Computed values

| formula | space group | functional | remark | result | observed |
|---|---|---|---|---|---|
| Cs2TlBiSb2 | Cm | r2SCAN+rVV10 | - | total magnetic moment per atom 0.00 μB/atom | - |
| RaNiMn₂O₆ | P-31m | r2SCAN | the magnetic order is undecided | total magnetic moment per atom 0.40 μB/atom | - |
| K₂SnAs₂S₆ | P-3 | Slack's formula on r2SCAN+rVV10's elastic constants | - | lattice thermal conductivity at 300 K from the Slack model 2.2 W/mK | - |
| Rh₃Pt₆B | R3m | r2SCAN | - | largest atom-resolved magnetic moment 1.08 μB; magnetization 0.00 T; absolute value of the spin polarization at EF 0.0 %; energy by which FM order is favored over the best competing order -2 meV per magnetic atom | - |
| Ta₃OsB₃ | Cmcm | PBE | - | average volume per atom 11.9 A^3/atom | - |
| La₂CuRuO₆ | P-1 | r2SCAN | - | total magnetic moment per atom 0.20 μB/atom | - |
| TlBa2UO6 | Fm-3m | r2SCAN+U | - | calculated Eg 1.97 eV | - |
| Hg₃OCl₂ | Imma | r2SCAN+rVV10 | - | formation energy per atom -0.55 eV/atom | - |
| TmAgSn2Te4 | Cmmm | HSEsol | 4f levels left out | calculated Eg 0.36 eV | - |
| BaThTi₂O₆ | P-1 | r2SCAN+U | - | average volume per atom 13.0 A^3/atom | - |
| Th₃Zr₂Pt₅Sn₅ | R3m | HSE06 | - | calculated Eg 1.05 eV | - |
| Ag₅AsSe₄I₂ | Amm2 | HSE06 | - | calculated Eg^dir 1.27 eV | - |
| MnPdSi | P-62m | PBE | - | total magnetic moment per atom 1.04 μB/atom | - |
| Na₂LiScP₂ | Ibam | HSEsol | - | formation energy per atom -0.86 eV/atom | - |
| CrOF₂ | C2/c | r2SCAN+rVV10 | - | formation energy per atom -2.56 eV/atom | - |
| calcium carbonate | Ama2 | HSE06 | - | formation energy per atom -2.30 eV/atom | CaCO3 (trigonal, R-3c): formation enthalpy -1207 kJ/mol |